N(CH3)2 adsorbed on Co/Si-terminated CoSi(100) precovered with 12.8 Si per nm², 1.17 nm² cell
functional: r²SCAN+rVV10//rev-vdW-DF2
remark: the same calculation in rev-vdW-DF2 missed its lab check on clean surfaces; the slab's lower magnetic state isn't used
formation energy (against CH4(g), NH3(g) and H2(g)): 0.98 eV
change in adsorption energy from the clean surface (positive if weaker): 0.08 eV

β-Si3N4(0001) with 6.0 NH2 and 6.0 NH per nm², reaction N-SiH2(NH2)* + NH3 → N-SiH(NH2)2* + H2 (co-reactant's ligand exchange; following N-H* + SiH2(NEt2)2 → N-SiH2(NEt2)* + HNEt2 and then N-SiH2(NEt2)* + NH3 → N-SiH2(NH2)* + HNEt2; the grafted Si is bonded to one NH of the surface), 1.50 nm² cell
functional: HSE06-D3(BJ)//r²SCAN+rVV10
remark: r2SCAN+rVV10 missed its lab check on barriers
activation barrier (from the adsorbed state): 1.49 eV
transition-state energy (relative to the separated reactants): 1.07 eV
reverse barrier (from the adsorbed products): 1.58 eV

a-Ga-Zn-O (cation ratio Ga:Zn = 2:1), Ga atom (bonded to 5 O; 3.89 Å from the defect) at an O vacancy with one H 2.0 Å away (charge -1; as H on metal; the missing O was bonded to 2 Ga and 2 Zn; the metals nearest to the vacant site are Ga at 1.5 Å, Zn at 1.6 Å, Ga at 2.0 Å, Zn at 2.7 Å and Zn at 2.8 Å)
functional: LAK on r²SCAN geometries
remark: such values missed their lab check; a learned potential made the glass; metals trap two of the electrons
quadrupole coupling C_Q of ⁷¹Ga: 24.0 MHz

BN (F-43m, No. 216), nitrogen-on-boron antisite defect (N_B), net magnetization 1 μB (q = -1), 0 μB (q = -2), metastable geometry for q = -2
functional: HISS + one-dimensional multiphonon theory with HSE06 coupling
remark: depends on where the coupling is taken; such values missed their lab check badly, and real capture can be far faster
direct multiphonon capture cross-section at 300 K (electron capture at charge -1): 4.7e-19 cm²

a-Ga-Zn-O (cation ratio Ga:Zn = 1:1), O atom (bonded to 2 Ga and 1 Zn; 3.10 Å from the defect) at interstitial H (charge +1; as a hydroxyl; nearest metals Ga at 2.3 Å, Ga at 2.3 Å, Zn at 2.4 Å, Ga at 2.7 Å and Zn at 3.0 Å)
functional: DFT (r2SCAN)
remark: not checked against measurements; a learned potential made the glass; includes a lasting rearrangement of the glass; without the cell's charged background, about 0.2 eV higher per unit of positive charge; with the core hole its sign may differ
initial-state O 1s binding-energy shift (relative to its element's mean in the defect-free film): -0.29 eV
initial-state O 1s binding-energy shift (relative to the same atom without the defect): -0.16 eV

Si2CN4 (Aea2, No. 41), substitutional scandium on the silicon site (Sc_Si), Δμ_Sc = -4.75 eV, Δμ_Si = -2.98 eV, relative to the elemental phases
functional: r²SCAN with HSE06 band edges + a polaron self-interaction correction
remark: the host itself is unstable; the chemical potentials are unsure; not converged with the cell's size; not checked against measurements
formation energy with Fermi level at valence band top (charge 0): 2.88 eV

Si(100)-(2×1), with one OH and one H on each dimer, and every OH on the same side of the row, Ta atom (bonded to 5 F, and to O of the surface) of intact adsorbed TaF5, coverage 0.85 per nm²
functional: r²SCAN ΔSCF on r²SCAN+rVV10 geometries
remark: its lab check passed, but had no case like this; the surface is metastable, as it has a lower form; its calibration, in a metal, may not carry over; less sure, as electrons probably drifted into a level that the hole pulls down; less sure for a transition metal in a compound
core-level Ta 4f7/2 binding energy (from the vacuum level of the adsorbate-free surface, calibrated to one measured line): 32.22 eV

HfZrO4 (Pc), Sc on Hf's site next to W on Hf's site, polar orthorhombic phase, Hf and Zr in alternate (001) planes, charge 0, spin 1/2, about C1 symmetry, nucleus: Sc with 7 O at 2.06 to 2.49 Å, part of the defect, 3.57 Å from the atom with the most spin
functional: DD-PBE0 on HSE06 geometries
net spin on the atom (in its Voronoi cell): 0.001 electrons

a-Ga-Zn-O (cation ratio Ga:Zn = 5:1), Ga atom (bonded to 5 O at 1.88 to 2.02 Å) (the lower in coupling of 2 such), pristine, quenched model 8
functional: DFT (r2SCAN)
remark: such values missed their lab check; a learned potential made the glass
quadrupole coupling C_Q of ⁷¹Ga: -17.0 MHz
field-gradient asymmetry η: 0.88

Ge at the [1-100](11-22) STGB in hcp Ru (tilt axis [1-100], boundary plane (11-22)), solute on the Ru site 2.3 Å away from the interface plane, boundary area of 0.95 nm² per solute atom
functional: DFT (r2SCAN)
remark: this method missed its lab check
segregation energy from a substitutional site in bulk Ru (negative if bound): -0.10 eV

amorphous indium gallium zinc oxide with an atomic ratio of In:Ga:Zn = 2:1:3, O atom (bonded to 3 In and 1 Zn; 2.96 Å from the defect) at an O vacancy holding one H (charge -1; as H on metal; the missing O was bonded to 2 In and 2 Zn; nearest metals Zn at 1.5 Å, In at 1.7 Å, Zn at 2.1 Å, In at 2.5 Å and In at 3.5 Å)
functional: LAK on r²SCAN geometries
remark: such values missed their lab check; a learned potential made the glass; it may ionize in a larger cell; metals trap two of the electrons, and in HSE06 such forms are almost never as stable as charge +1
quadrupole coupling C_Q of ¹⁷O: 2.59 MHz

wurtzite GaN (P63mc), Fe on Ga's site next to interstitial Li, charge 0, spin 2, about Cs symmetry, nucleus: Ga with 4 N at 1.92 to 2.00 Å and 1 Li at 2.36 Å, 3.39 Å from the atom with the most spin, mean of 2 alike
functional: hybrid DFT (HSE06)
quadrupole coupling eQVzz/h of ⁶⁹Ga: 17.8 MHz
field-gradient asymmetry η: 0.21
net spin on the atom (in its Voronoi cell): 0.004 electrons
net s spin on the atom (in its PAW sphere): 0.001 electrons
net p spin on the atom (in its PAW sphere): 0.001 electrons
net d spin on the atom (in its PAW sphere): 0.002 electrons

Ta4N5 (I4/m), O trapped at a vacancy of N, the lowest of the inequivalent N sites
functional: RPBE on rescaled r²SCAN geometries
remark: not checked against measurements
log10 of the vacancies per host atom needed to trap half of the O (100 °C): -64.5
log10 of the vacancies per host atom needed to trap half of the O (400 °C): -35.9
log10 of the vacancies per host atom needed to trap half of the O (800 °C): -22.6

amorphous indium gallium zinc oxide with an atomic ratio of In:Ga:Zn = 4:1:1, O atom (bonded to 2 In, 1 Ga and 1 Zn; 2.92 Å from the defect) at interstitial H (charge -1; as a hydroxyl; nearest metals Zn at 2.4 Å, In at 2.5 Å, Zn at 2.7 Å, In at 2.8 Å and In at 3.0 Å)
functional: DFT (r2SCAN)
remark: not checked against measurements; a learned potential made the glass; it may ionize in a larger cell; metals trap two of the electrons, and in HSE06 such forms are almost never as stable as charge +1; without the cell's charged background, about 0.2 eV higher per unit of positive charge; with the core hole its sign may differ
initial-state O 1s binding-energy shift (relative to its element's mean in the defect-free film): 0.28 eV
initial-state O 1s binding-energy shift (relative to the same atom without the defect): -0.04 eV

amorphous InGaZnO4 with 6.9 OH per nm², band of the bend of OH bonded to two Zn (mixed with the bend of OH bonded to Ga and In; the lower in wavenumber of 2 such; one mode per cell) at the reacting site after the step O-SiH2(NEt2)* + H2O → O-SiH2(OH)* + HNEt2 (earlier: SiH2(NEt2)2 binds at O-H and loses NEt2 as HNEt2), 1.2 nm² cell
functional: DFT (PBEsol)
remark: not checked against measurements; one small patch, and a learned potential made the glass; the product may have lower forms
infrared intensity (per cell, field normal to the surface): 1.9 km/mol

monoclinic HfO2, substitutional indium on the hafnium site complexed with a copper interstitial (In_Hf–Cu_i), charge +1, spin 1/2, about C1 symmetry, nucleus: O with 1 Cu at 1.93 Å and 3 Hf at 2.15 to 2.21 Å, 1.93 Å from the atom with the most spin
functional: hybrid DFT (HSE06)
net p spin on the atom (in its PAW sphere): 0.074 electrons

a-In-Ga-O (cation ratio In:Ga = 1:5), Ga atom (with a share of the trapped electrons; neighbours O at 1.81, 1.89 and 1.91 Å; nearest metal In at 2.48 Å; 2.23 Å from the defect) at an O vacancy holding one H (charge -1; as H on metal; the missing O was bonded to 1 In and 2 Ga; nearest metals In at 1.8 Å, Ga at 2.0 Å, Ga at 2.2 Å, Ga at 3.3 Å and Ga at 3.5 Å)
functional: HSE06 ΔSCF on r²SCAN geometries
remark: not checked against measurements; a learned potential made the glass; metals trap two of the electrons, and in HSE06 such forms are almost never as stable as charge +1; without the cell's charged background, about 0.2 eV higher per unit of positive charge
core-level Ga 2p binding-energy shift (relative to its element's mean in the defect-free film): -0.54 eV

wurtzite AlN, substitutional beryllium on the aluminum site complexed with substitutional titanium on the aluminum site (Be_Al–Ti_Al), charge +1, spin 1/2, about Cs symmetry, nucleus: N with 4 Al at 1.89 Å, 2.89 Å from the atom with the most spin
functional: hybrid DFT (HSE06)
principal ¹⁴N hyperfine value (smallest in size): 1.00 MHz
principal ¹⁴N hyperfine value (middle in size): 1.04 MHz
principal ¹⁴N hyperfine value (largest in size): 8.62 MHz
core-polarization part of the isotropic ¹⁴N hyperfine coupling: -2.37 MHz

α-quartz SiO2(0001), 9.7 geminal silanols/nm², after OH → Cl exchange of 6.3 per nm², one impact of a neutral 25 eV Ar atom, 0° incidence, line of flight 1.52 Å from Cl located 0.7 Å above the top and 1.33 Å from O located 2.2 Å under the top, surface temperature 0 K
functional: r²SCAN molecular dynamics
remark: not checked against measurements; one trajectory, not a mean
kinetic energy of the reflected Ar: 1.70 eV
share of its energy that the reflected Ar keeps: 6.8 %
exit angle of the reflected Ar (from the normal): 3 degrees
scattering angle of the reflected Ar (from its incident direction): 177 degrees

Pd in place of one Ta atom 4.6 Å below the Ta(110) surface
functional: RPBE on rescaled rev-vdW-DF2 geometries
remark: the same calculation in rev-vdW-DF2 missed its lab check on pure metals
substitution energy (Pd taken from solid Pd, Ta returned to solid Ta): -0.72 eV

bare Rh(111), ordered monolayer of the alcohol C12H26O (R-OH → RO* + ½ H2, R = dodecyl), 4.6 molecules per nm², 2 per cell
functional: rev-vdW-DF2
remark: this kind of calculation missed its lab check; such tilts were far too large
mean tilt of the tails from the surface normal: 38.5 degrees

the reaction I2* → 2 I* on N-terminated ε-TaN(10-11)
functional: harmonic transition-state theory on RPBE//rev-vdW-DF2
remark: no saddle, as the path falls straight to the products; a reactant or product has no intact minimum
log10 of the backward rate constant in s⁻¹ (300 °C, per site at unit coverages): -22.6

B1 MgO, substitutional nitrogen on the oxygen site complexed with a magnesium monovacancy (N_O–V_Mg), charge +1, spin 1, about Cs symmetry, nucleus: N with 1 O at 1.30 Å and 1 Mg at 2.17 Å, part of the defect and with the most spin
functional: r²SCAN on HSE06 geometries
quadrupole coupling eQVzz/h of ¹⁴N: 2.84 MHz
net spin on the atom (in its Voronoi cell): 1.369 electrons

O vacancy capturing one H in amorphous Sn-Zn-O (Sn:Zn = 1:1)
functional: DFT (r2SCAN)
remark: a learned potential made the glass; not checked against measurements; leaves out levels buried in the valence band; some of its traps are shallow in r2SCAN, and may ionise in a larger cell
standard deviation over sites of the filled Kohn-Sham defect level (charge -1): 0.37 eV

3C-SiC (F-43m), interstitial Si, net spin 1 μB at charge +3 and 2 μB at charge +2
functional: DD-r²SCAN
remark: the spin is unsure; depends on the cell's size
transition level above valence band (+3/+2): 1.95 eV
transition level below conduction band (+3/+2): 0.65 eV

Al2O3 film on the As-terminated In0.5Ga0.5As(001) substrate, Ga atom (bonded to 1 S at 2.28 Å and 3 As at 2.49 to 2.54 Å; bonded to the added S; 2.5 Å into the In0.5Ga0.5As from the interface) at an As dangling bond (backed by one As, one Ga and one In) with S in place of the As (charge -2; 1.0 Å into the In0.5Ga0.5As from the interface) in a stack
functional: PBEsol ΔSCF on HSE06 geometries
remark: atoms' shifts narrowly missed their lab check; one small model of the interface; the alloy is an ordered stand-in; includes a wider rearrangement of the stack
core-level Ga 2p binding-energy shift (relative to the mean line inside the In0.5Ga0.5As without the defect): -0.47 eV
initial-state part of the Ga 2p shift (relative to the mean line inside the In0.5Ga0.5As without the defect): -0.60 eV
final-state (screening) part of the Ga 2p shift (relative to the mean line inside the In0.5Ga0.5As without the defect): 0.13 eV

solid-phase Fe(C11H16N)2, crystallizing as discrete molecules in P21212, with Z = 2 for the primitive cell
functional: rev-vdW-DF2
mean Fe-C bond length: 2.049 Å
shortest intermolecular H-H contact: 2.17 Å
shortest intermolecular C-H contact: 2.80 Å
shortest intermolecular C-C contact: 3.50 Å

amorphous indium gallium zinc oxide with an atomic ratio of In:Ga:Zn = 3:2:1, Ga atom (bonded to 4 O; 2.73 Å from the defect) at interstitial H (charge +1; as a hydroxyl; nearest metals Ga at 2.4 Å, In at 2.6 Å, Ga at 2.7 Å, Ga at 2.7 Å and In at 3.2 Å)
functional: LAK on r²SCAN geometries
remark: such values missed their lab check; a learned potential made the glass
quadrupole coupling C_Q of ⁷¹Ga: -27.1 MHz

amorphous In-Ga-Zn oxide (In:Ga:Zn = 1:2:1), O atom (neighbours Ga at 1.82 Å (which has 4 O), In at 2.11 Å (5 O), In at 2.18 Å (5 O); 3.09 Å from the defect) at an O vacancy (charge 0; the missing O was bonded to 2 In and 1 Ga; nearest metals Zn at 1.5 Å, Ga at 1.8 Å, In at 2.2 Å, In at 2.4 Å and In at 3.7 Å)
functional: LAK ΔSCF on r²SCAN geometries
remark: not checked against measurements; a learned potential made the glass
core-level O 1s binding-energy shift (relative to its element's mean in the defect-free film): 0.03 eV

Sb at the Σ5 (001) twist grain boundary in bcc Mo, one solute atom per 0.99 nm²
functional: DFT (r2SCAN)
remark: this method missed its lab check
segregation energy from a substitutional site in bulk Mo (negative if bound) (most stable site): -0.82 eV

Hf(NH)Br(ads) → HfBr(ads) + NH(ads) on mixed-terminated (Hf/N) HfN(100)
functional: RPBE//rev-vdW-DF2
activation barrier from the adsorbed reactant: 2.72 eV

amorphous Si2N2O, reaction Si-N + CH3OH → Si-OCH3 + H-N of one molecule with one Si-N bond, at one 1.72 Å bond picked for a low transition state, with the attacked Si bonded to 1 O and 3 N, and the leaving N to 3 Si at angles of 87° and 122° to the bond, in the product
functional: r²SCAN+rVV10
remark: a learned potential made the glass; the attacked bond doesn't fully break
distance from the attacked Si to the leaving N: 1.86 Å
distance from the attacked Si to the molecule's O: 1.71 Å
distance from the molecule's O to the transferred H: 2.21 Å
distance from the leaving N to the transferred H: 1.03 Å